When Sc2InYTe2 (space group P4mm) is calculated with r²SCAN (remark: doubtful: the cell and its end members may not have kept one structure), the energy relative to the composition-weighted average of YScTe and InScTe in their P4/nmm forms is 77.63 meV per atom.
When Y3InSc4Te4 (space group I4mm) is calculated with r²SCAN+rVV10 (remark: doubtful: it includes the strain energy of another functional's geometry), the energy relative to the composition-weighted average of YScTe and InScTe in their P4/nmm forms is 58.45 meV per atom.